r2SCAN+U predicts that double perovskite Ca₂FeWO₆ (P2₁/c, #14) has a max. atomic-sphere spin moment m_s of 3.44 μB and an energy of the lowest competing magnetic order relative to the lowest altermagnetic order of -5.0 meV per magnetic atom.
r2SCAN+U predicts that K2CuCdF6 (Cmmm) has a max. atomic-sphere spin moment m_s of 0.81 μB.
r2SCAN+U gives Cr₂P₃O₁₀ (P2₁/m, #11) a max. atomic-sphere spin moment m_s of 2.77 μB and an energy of the lowest competing magnetic order relative to the lowest altermagnetic order of -14 meV per magnetic atom.
r2SCAN+U predicts that Mg₂Mn₃O₇ (P-1, #2) has a max. atomic-sphere spin moment m_s of 3.25 μB.
DFT (r2SCAN) gives Nb₂Mn₃Pt₄ (C2/m, #12) a max. atomic-sphere spin moment m_s of 3.77 μB.
DFT (r2SCAN) predicts that MoCo₂Zn₂ (Cmmm, #65) has a max. atomic-sphere spin moment m_s of 1.43 μB.
DFT (r2SCAN) predicts that K₃YOs₂O₉ (P-3m1, #164) has a max. atomic-sphere spin moment m_s of 0.26 μB.
DFT (r2SCAN) predicts that Mo₂CrGe (P4₂/mmc, #131) has a max. atomic-sphere spin moment m_s of 2.42 μB.
r2SCAN+U gives Mo₂Si₄O₇(PO₄)₄ (P-1, #2) a max. atomic-sphere spin moment m_s of 0.44 μB.
DFT (r2SCAN) gives VCoIrZn (F-43m) a max. atomic-sphere spin moment m_s of 1.60 μB.
DFT (r2SCAN) gives HfNiPd₆ (P4/mmm, #123) a max. atomic-sphere spin moment m_s of 1.28 μB.
r2SCAN+U+rVV10 predicts that TlMnAcBr₆ (P-31c, #163) has a max. atomic-sphere spin moment m_s of 4.57 μB.
DFT (r2SCAN) gives Mn4NiAl5 (P4/mmm) a max. atomic-sphere spin moment m_s of 3.14 μB.
DFT (r2SCAN) gives YIr₂O₆ (P-31m, #162) a max. atomic-sphere spin moment m_s of 0.63 μB.
DFT (r2SCAN) gives Na₂NpSnS₄ (P2/m, #10) a max. atomic-sphere spin moment m_s of 3.00 μB.
DFT (r2SCAN) gives GdBi₂O₄Cl (P4/mmm, #123) a max. atomic-sphere spin moment m_s of 6.89 μB.
DFT (r2SCAN) predicts that Fe₂Pd₅Zn (Pbam, #55) has a max. atomic-sphere spin moment m_s of 3.50 μB and an energy of the lowest competing magnetic order relative to the lowest altermagnetic order of -43 meV per magnetic atom.
r2SCAN+rVV10 gives Rb2ScPuS4 (P2/m) a max. atomic-sphere spin moment m_s of 4.69 μB.
DFT (r2SCAN) predicts that Hf₂FePd₉ (P4/mmm, #123) has a max. atomic-sphere spin moment m_s of 3.66 μB.
r2SCAN+U predicts that Pb₂NiPdO₆ (R3, #146) has a max. atomic-sphere spin moment m_s of 1.65 μB.
DFT (r2SCAN) predicts that Sc₆TiRh₅ (Cmmm, #65) has a max. atomic-sphere spin moment m_s of 1.39 μB.
DFT (r2SCAN) gives Mn₂As (Pm, #6) a max. atomic-sphere spin moment m_s of 4.04 μB. Measurements on Mn2As (Cu2Sb (C38) type, P4/nmm) find an ordered moment of 3.7 μB (for Mn, 298 K, A site, neutron diffraction).
DFT (r2SCAN) predicts that Na₂AgTcF₈ (Cmmm, #65) has a max. atomic-sphere spin moment m_s of 1.66 μB.
r2SCAN+U gives LuFe₂O₄ (Pm, #6) a max. atomic-sphere spin moment m_s of 3.83 μB.